Q: What does r2SCAN give for H-doped Σ13 (510)[001] symmetric tilt grain boundary in fcc Cu (lowest-energy site, one solute atom per 0.98 nm²)?
A: The shortest H-Cu distance from the solute is 1.77 angstrom, the q$_{Bader}$ of the H solute is -0.29 e and the Voronoi polyhedral volume of the H solute atom is 7.3 Å3.

Q: What does r2SCAN give for interstitial H at the metastable form of the coincidence interface of Al-terminated θ-CuAl2(001) with N-terminated WC-type TaN(0001) (energetically preferred site, 1.08 nm² of interface per solute atom, 3:15 surface cells matched at 15°, mismatch strain of 0.1% and -3.7% taken up by TaN) (remark: an idealized interface, with no sites tried inside the TaN; the clean interface may be only metastable; a lower structure may exist)?
A: The shortest H-Cu distance from the solute is 1.64 angstrom, the shortest H-Al distance from the solute is 1.83 angstrom, the q$_{Bader}$ of the H solute is -0.73 e and the Voronoi polyhedral volume of the H solute atom is 12.1 Å3.